Simulation summary

## wurtzite aluminum nitride, O–C complex (O_N–C_N), charge -1, spin 1/2, about Cs symmetry, nucleus: Al with 3 N at 1.90 to 1.95 Å and 1 O at 2.02 Å, with the most spin, mean of 2 alike
PBEsol on HSE06 geometries results
remark: this charge is never the stable one
²⁷Al quadrupolar coupling constant: 8.03 MHz
site spin magnetisation (Voronoi-cell integration): 0.176 electrons